Computed values

formula; symmetry; case; theory; result
SrFeBi₂O₆ (strontium iron bismuth oxide); R3; spins parallel; DFT (PBEsol); magnetic moment per atom 0.40 Bohr magnetons per atom
Sc₆FeSe₂ (scandium iron selenide); P6̄2m; -; DFT (r2SCAN); volume 19.6 A^3/atom
Ca₄Zr₃O₁₀ (calcium zirconium oxide); I4/mmm; on the lattice of Sr4Zr3O10; hybrid DFT (HSE06); "computed Eg^dir 5.204 eV; median energy of optical transitions 9.190 eV"
AgCuIn2Bi4; P3m1; -; DFT (PBEsol); near-Fermi-level density of states (DOS, window half-width ≈ 0.2 eV) 0.512 states/eV per atom